## La3AgAl3Ge2 (space group P31m)
LDA results
density of electronic states g(E) within roughly 0.4 eV on either side of the Fermi level: 0.442 states/eV per atom